{"formula": "Hf5NiSb3", "sg": "P63/mcm, #193", "case": "at the r2SCAN equilibrium geometry", "xc": "HSE06 + Boltzmann transport with a constant mean free path", "remark": "not checked against measurements", "orbital MR (B ⊥ I, Bλ = 100 T nm, three-axis average) [%]": 3.9, "orbital MR (B ⊥ I, Bλ = 1000 T nm, three-axis average) [%]": 100, "orbital magnetoresistance with field parallel to current (average of three axes, B times mean free path = 100 T nm) [%]": 1.8, "orbital magnetoresistance with field parallel to current (average of three axes, B times mean free path = 1000 T nm) [%]": 24}
{"formula": "Mo2NiB2", "sg": "Immm", "case": "r2SCAN structure, axes a < b < c", "xc": "HSE06 + Boltzmann transport with a constant mean free path", "remark": "not checked against measurements", "orbital MR (B ⊥ I, Bλ = 100 T nm, three-axis average) [%]": 3.1, "orbital MR (B ⊥ I, Bλ = 1000 T nm, three-axis average) [%]": 71, "orbital magnetoresistance with field parallel to current (average of three axes, B times mean free path = 100 T nm) [%]": 1.4, "orbital magnetoresistance with field parallel to current (average of three axes, B times mean free path = 1000 T nm) [%]": 25}
{"formula": "LaNi", "sg": "Cmcm, #63", "case": "r2SCAN-optimized geometry with lattice parameters a < c < b", "xc": "PBEsol + Boltzmann transport with a constant mean free path", "remark": "not checked against measurements", "orbital MR (B ⊥ I, Bλ = 100 T nm, three-axis average) [%]": 1.4, "orbital MR (B ⊥ I, Bλ = 1000 T nm, three-axis average) [%]": 30, "orbital magnetoresistance with field parallel to current (average of three axes, B times mean free path = 100 T nm) [%]": 0.89, "orbital magnetoresistance with field parallel to current (average of three axes, B times mean free path = 1000 T nm) [%]": 19}
{"formula": "L21 Ni2ScAl", "case": "at the r2SCAN equilibrium geometry", "xc": "HSE06 + Boltzmann transport with a constant mean free path", "remark": "not checked against measurements", "orbital MR (B ⊥ I, Bλ = 100 T nm, three-axis average) [%]": 0.77, "orbital MR (B ⊥ I, Bλ = 1000 T nm, three-axis average) [%]": 24, "orbital magnetoresistance with field parallel to current (average of three axes, B times mean free path = 100 T nm) [%]": 0.22, "orbital magnetoresistance with field parallel to current (average of three axes, B times mean free path = 1000 T nm) [%]": 5.7}
{"formula": "MnP-type RhSb", "case": "relaxed using the r2SCAN functional, b the shortest axis and c the longest", "xc": "LAK + Boltzmann transport with a constant mean free path", "remark": "not checked against measurements", "orbital MR (B ⊥ I, Bλ = 100 T nm, three-axis average) [%]": 1.4, "orbital MR (B ⊥ I, Bλ = 1000 T nm, three-axis average) [%]": 38, "orbital magnetoresistance with field parallel to current (average of three axes, B times mean free path = 100 T nm) [%]": 0.55, "orbital magnetoresistance with field parallel to current (average of three axes, B times mean free path = 1000 T nm) [%]": 11}
{"formula": "Sc2Ru12P7", "sg": "P-6, #174", "case": "at the r2SCAN equilibrium geometry", "xc": "HSE06 + Boltzmann transport with a constant mean free path", "remark": "not checked against measurements", "orbital MR (B ⊥ I, Bλ = 100 T nm, three-axis average) [%]": 1.2, "orbital MR (B ⊥ I, Bλ = 1000 T nm, three-axis average) [%]": 40, "orbital magnetoresistance with field parallel to current (average of three axes, B times mean free path = 100 T nm) [%]": 0.68, "orbital magnetoresistance with field parallel to current (average of three axes, B times mean free path = 1000 T nm) [%]": 18}
{"formula": "BaSb3", "sg": "C2/m, #12", "case": "crystal structure from r²SCAN, lattice constants ordered c < b < a", "xc": "PBEsol + Boltzmann transport with a constant mean free path", "remark": "not checked against measurements; without dispersion, so weakly bound layers or chains may lie too far apart", "orbital MR (B ⊥ I, Bλ = 100 T nm, three-axis average) [%]": 3.1, "orbital MR (B ⊥ I, Bλ = 1000 T nm, three-axis average) [%]": 92, "orbital magnetoresistance with field parallel to current (average of three axes, B times mean free path = 100 T nm) [%]": 0.89, "orbital magnetoresistance with field parallel to current (average of three axes, B times mean free path = 1000 T nm) [%]": 15}
{"formula": "Lu4B3C4", "sg": "P-1, #2", "case": "crystal structure from r²SCAN, cell edges a, b, c in order of increasing length", "xc": "HSE06 + Boltzmann transport with a constant mean free path", "remark": "not checked against measurements", "orbital MR (B ⊥ I, Bλ = 100 T nm, three-axis average) [%]": 1.1, "orbital MR (B ⊥ I, Bλ = 1000 T nm, three-axis average) [%]": 41, "orbital magnetoresistance with field parallel to current (average of three axes, B times mean free path = 100 T nm) [%]": 0.59, "orbital magnetoresistance with field parallel to current (average of three axes, B times mean free path = 1000 T nm) [%]": 18}
{"formula": "LaZnGa", "sg": "P63/mmc, #194", "case": "at the r2SCAN equilibrium geometry", "xc": "LAK + Boltzmann transport with a constant mean free path", "remark": "not checked against measurements", "orbital MR (B ⊥ I, Bλ = 100 T nm, three-axis average) [%]": 2.0, "orbital MR (B ⊥ I, Bλ = 1000 T nm, three-axis average) [%]": 65, "orbital magnetoresistance with field parallel to current (average of three axes, B times mean free path = 100 T nm) [%]": 0.68, "orbital magnetoresistance with field parallel to current (average of three axes, B times mean free path = 1000 T nm) [%]": 12}
{"formula": "NbNiGe", "sg": "Pnma, #62", "case": "relaxed using the r2SCAN functional, b the shortest axis and c the longest", "xc": "HSE06 + Boltzmann transport with a constant mean free path", "remark": "not checked against measurements", "orbital MR (B ⊥ I, Bλ = 100 T nm, three-axis average) [%]": 2.0, "orbital MR (B ⊥ I, Bλ = 1000 T nm, three-axis average) [%]": 41, "orbital magnetoresistance with field parallel to current (average of three axes, B times mean free path = 100 T nm) [%]": 1.2, "orbital magnetoresistance with field parallel to current (average of three axes, B times mean free path = 1000 T nm) [%]": 21}
{"formula": "LuZn12", "sg": "I4/mmm, #139", "case": "at the r2SCAN equilibrium geometry", "xc": "HSE06 + Boltzmann transport with a constant mean free path", "remark": "not checked against measurements", "orbital MR (B ⊥ I, Bλ = 100 T nm, three-axis average) [%]": 3.1, "orbital MR (B ⊥ I, Bλ = 1000 T nm, three-axis average) [%]": 75, "orbital magnetoresistance with field parallel to current (average of three axes, B times mean free path = 100 T nm) [%]": 1.9, "orbital magnetoresistance with field parallel to current (average of three axes, B times mean free path = 1000 T nm) [%]": 32}
{"formula": "La7Pt3", "sg": "P63mc, #186", "case": "at the r2SCAN equilibrium geometry", "xc": "PBEsol + Boltzmann transport with a constant mean free path", "remark": "not checked against measurements", "orbital MR (B ⊥ I, Bλ = 100 T nm, three-axis average) [%]": 5.7, "orbital MR (B ⊥ I, Bλ = 1000 T nm, three-axis average) [%]": 130, "orbital magnetoresistance with field parallel to current (average of three axes, B times mean free path = 100 T nm) [%]": 2.6, "orbital magnetoresistance with field parallel to current (average of three axes, B times mean free path = 1000 T nm) [%]": 36}
{"formula": "La2Al2I", "sg": "P63/mmc, #194", "case": "at the r2SCAN equilibrium geometry", "xc": "HSE06 + Boltzmann transport with a constant mean free path", "remark": "not checked against measurements; without dispersion, so weakly bound layers or chains may lie too far apart", "orbital MR (B ⊥ I, Bλ = 100 T nm, three-axis average) [%]": 0.51, "orbital MR (B ⊥ I, Bλ = 1000 T nm, three-axis average) [%]": 30, "orbital magnetoresistance with field parallel to current (average of three axes, B times mean free path = 100 T nm) [%]": 0.40, "orbital magnetoresistance with field parallel to current (average of three axes, B times mean free path = 1000 T nm) [%]": 12}
{"formula": "filled skutterudite LaOs4P12", "case": "at the r2SCAN equilibrium geometry", "xc": "PBEsol + Boltzmann transport with a constant mean free path", "remark": "not checked against measurements", "orbital MR (B ⊥ I, Bλ = 100 T nm, three-axis average) [%]": 0.90, "orbital MR (B ⊥ I, Bλ = 1000 T nm, three-axis average) [%]": 33, "orbital magnetoresistance with field parallel to current (average of three axes, B times mean free path = 100 T nm) [%]": 0.50, "orbital magnetoresistance with field parallel to current (average of three axes, B times mean free path = 1000 T nm) [%]": 21}
{"formula": "SrAuIn", "sg": "Pnma", "case": "r2SCAN structure, axes b < a < c", "xc": "r2SCAN + spin-orbit coupling + Boltzmann transport with a constant mean free path", "remark": "not checked against measurements", "orbital MR (B ⊥ I, Bλ = 100 T nm, three-axis average) [%]": 2.6, "orbital MR (B ⊥ I, Bλ = 1000 T nm, three-axis average) [%]": 63, "orbital magnetoresistance with field parallel to current (average of three axes, B times mean free path = 100 T nm) [%]": 0.97, "orbital magnetoresistance with field parallel to current (average of three axes, B times mean free path = 1000 T nm) [%]": 19}
{"formula": "LaPdSn2", "sg": "Cmcm, #63", "case": "r2SCAN-optimized geometry with lattice parameters a < c < b", "xc": "HSE06 + Boltzmann transport with a constant mean free path", "remark": "not checked against measurements", "orbital MR (B ⊥ I, Bλ = 100 T nm, three-axis average) [%]": 2.4, "orbital MR (B ⊥ I, Bλ = 1000 T nm, three-axis average) [%]": 56, "orbital magnetoresistance with field parallel to current (average of three axes, B times mean free path = 100 T nm) [%]": 1.1, "orbital magnetoresistance with field parallel to current (average of three axes, B times mean free path = 1000 T nm) [%]": 20}